Calculated properties

Ge_i in a-SiCN:H ([H] = 39 at.%), defect charge 0, ensemble average over cells / r2SCAN (remark: the glass is a bond-switching model) / Ge Bader charge, transition-state configuration of migration 0.54 e / net spin moment at the migration saddle point 0 Bohr magnetons / first-neighbor distance of Ge at the saddle point for migration 1.74 Å / network deformation energy of the glass in the activated state of the diffusion hop 3.17 eV
w-aluminum nitride, Ge$_{\mathrm{Al}}$–V$_{\mathrm{N}}$ center, charge 0, atom: Ge with 3 N at 1.97 Å, part of the defect / r2SCAN (remark: the vacancy's electrons may be shared out unevenly) / QTAIM atomic charge of Ge in the ground state 0.91 e
germanium-I, O$_{\mathrm{Ge}}$, at the measured lattice, charge 0, atom: Ge with 1 O at 1.85 Å and 3 Ge at 2.44 to 2.56 Å, 1.9 Å from the defect / r2SCAN / QTAIM atomic charge of Ge in the ground state 0.58 e / defect-induced change in the Bader charge on germanium 0.58 e
sapphire (alumina), C$_{\mathrm{O}}$–Ge$_{\mathrm{Al}}$ center, charge -1, atom: Ge with 1 C at 1.78 Å and 5 O at 1.90 to 2.16 Å, part of the defect / r2SCAN / QTAIM atomic charge of Ge in the ground state 2.08 e
hexagonal germanium dioxide, V$_{\mathrm{Ge}}$, charge state -2 / r2SCAN / Q_Ge (Bader, single atom at r = 3.1 Å from the defect centre) 2.43 e / Q_Ge (Bader, single atom at r = 3.2 Å from the defect centre) 2.48 e / 2-atom average QTAIM charge for the lower-valued of 2 kinds of O site 3.7 Å from the defect centre -1.29 e / O QTAIM charge (single atom, 3.7 Å from the defect centre, higher-valued of 2 site types there) -1.24 e / Q_O (Bader, single atom at r = 3.8 Å from the defect centre) -1.26 e / Q_Ge (Bader, single atom at r = 4.1 Å from the defect centre) 2.50 e
clean (010)-oriented NiSi surface (Pnma convention, b shorter than a and c), Ge atom (in Cl2Ge; bonded to 2 Cl, and to Ni of the surface) of reacted GeCl4 (split into Cl3Ge (on Ni and Si) and Cl (on Si)), at a coverage of 0.89/nm² / r²SCAN on r²SCAN+rVV10 geometries (remark: the thin slab distorts; the surface is metastable, as it has a lower form; other products may be lower) / Q$_{Bader}$ of Ge (ground state) 1.03 e / Bader charge on core-ionised Ge, counting the hole's positive charge 0.85 e / Bader electrons gained by the adsorbate upon core-hole creation (overestimates the charge transfer) 1.03
pristine rhodium (111) substrate, Ge atom (bonded to 3 Rh of the surface) of reacted GeCl4 (split into Ge (on Rh) and 4 × Cl (on Rh)), at a coverage of 1.01/nm² / r²SCAN on r²SCAN+rVV10 geometries (remark: other products may be lower) / Q$_{Bader}$ of Ge (ground state) 0.47 e / Bader charge on core-ionised Ge, counting the hole's positive charge 0.29 e / Bader electrons gained by the adsorbate upon core-hole creation (overestimates the charge transfer) 1.17
β-Si3N4 in P63/m, Ge on Si's site next to interstitial H, charge +1, atom: Ge with 4 N at 1.79 to 1.92 Å, part of the defect / r2SCAN / QTAIM atomic charge of Ge in the ground state 2.17 e
BAs in F-43m, Ge on As's site at the coherent twin boundary on (111), a rotation twin, charge -1 / r²SCAN (VASP) / Bader charge on Ge at the site closest to the fault plane 0.4 e / d$_{min}$(Ge–B) at the site closest to the fault plane 2.075 Å / off-site shift Δr(Ge) at the site closest to the fault 0.00 Å / Bader charge of Ge far from the fault 0.4 e / shortest Ge–B bond length far from the fault 2.074 Å / Ge off-site displacement (far from the fault plane) 0.00 Å
zinc blende Si$_{0.5}$Ge$_{0.5}$, Si$_{\mathrm{i}}$, an ordered alloy, charge 0, atom: Ge with 4 Si at 2.39 to 2.58 Å and 1 Ge at 2.63 Å, bonded to the defect's own Ge / r2SCAN (remark: leaves out electrons in basins with no nucleus) / QTAIM atomic charge of Ge in the ground state -0.37 e / defect-induced change in the Bader charge on germanium -0.02 e
gaseous tetrakis(dimethylamino)germane (Ge(NMe2)4), Ge atom (bonded to 4 N), isolated molecule / r²SCAN on r²SCAN+rVV10 geometries / Q$_{Bader}$ of Ge (ground state) 2.12 e / Bader charge on core-ionised Ge, counting the hole's positive charge 2.28 e
cubic Al$_{3}$Sc (scandium trialuminide) in Pm-3m, vacancy-mediated Ge diffusion, substitutional on the Al site, paired with V_Al / r2SCAN / Bader charge on Ge at the saddle point -1.38 e / transition-state germanium magnetic moment 0.0 Bohr magnetons / V$_{rel}$ (saddle point) 1.9 Å3 / minimum Ge-Sc distance at the transition state 2.83 Å / minimum Ge-Al distance at the transition state 2.89 Å
cubic SiC (silicon carbide) in F-43m, germanium at a substitutional carbon site at the extrinsic stacking fault on the (111) plane, charge state 0 / r2SCAN / Bader charge on Ge at the site closest to the fault plane -2.20 e / distance between germanium and its closest atom, for Ge on the site nearest the fault plane 2.166 Å / Bader charge of Ge far from the fault -2.19 e / Ge nearest-neighbour distance far from the fault plane 2.163 Å / relaxation volume far from the fault 16.7 Å3
cubic GaAs (gallium arsenide) in F-43m, germanium on an arsenic site at an antiphase domain boundary lying on (110), with an in-plane translation away from the ideal structure, q = -1 / r²SCAN (VASP) / Bader charge on Ge at the site closest to the fault plane -0.1 e / d$_{min}$(Ge–Ga) at the site closest to the fault plane 2.415 Å / off-site shift Δr(Ge) at the site closest to the fault 0.01 Å / Bader charge of Ge far from the fault -0.4 e / shortest Ge–Ga bond length far from the fault 2.396 Å / Ge off-site displacement (far from the fault plane) 0.01 Å
bare Co(0001), Ge atom (in GeH; bonded to H, and to 3 Co of the surface) of reacted GeH4 (split into GeH (on Co) and 3 × H (on Co)), coverage 1.19 per nm² / r²SCAN on r²SCAN+rVV10 geometries (remark: other products may be lower) / Q$_{Bader}$ of Ge (ground state) 0.40 e / Bader charge on core-ionised Ge, counting the hole's positive charge 0.03 e / ground-state local spin moment of Ge -0.13 Bohr magnetons / local spin moment m$_{s}$(Ge) with the core hole present 0.02 Bohr magnetons / Bader electrons gained by the adsorbate upon core-hole creation (overestimates the charge transfer) 1.28
β-gallium oxide in C2/m, Ge$_{\mathrm{Ga}}$–N$_{\mathrm{O}}$ center, charge 0, on the Ga site with 4 O at 1.84 to 1.87 Å and the O site with 4 Ga at 1.87 to 2.07 Å, atom: Ge with 1 N at 1.79 Å and 3 O at 1.79 to 1.80 Å, part of the defect / r2SCAN / QTAIM atomic charge of Ge in the ground state 2.32 e